Computed values

The (100) surface of Ti2Pd3 (space group Cmcm) (14.1 Å film) was studied in HSE06, where its work function equals 4.80 eV. Co_Si (q = 0) in tetragonal TiCoSi (space group P4/nmm, tetragonal) (calculated in a cell of 24 atoms) was studied in HSE06, where its density of states within about 0.4 eV of the Fermi level equals 0.515 states/eV per atom. Within HSE12+SOC, tetragonal TiWCr2N2 (space group P4mm, tetragonal) is found to have a theoretical band gap of 0.00 eV. Within r2SCAN, Sn_Si (next to 2 Ge and 2 Si) in tetragonal Ge3Si5 (space group P-4m2, tetragonal) (1/20 substitution) is found to have a substitution energy of 0.46 eV.